{"compound": "individual Co adatom on Ir(111) at +3% (tensile) in-plane biaxial strain", "method": "r2SCAN+rVV10", "shortest distance to an Ir atom at the transition state of the lowest-barrier hop [Å]": 2.35, "zTS − z_top(clean) for the lowest-barrier hop [Å]": 1.76, "Bader charge in the transition state (TS) of the easiest hop [e]": 0.47, "absolute Hirshfeld spin moment of the adatom at the saddle point of the easiest hop [Bohr magnetons]": 2.27}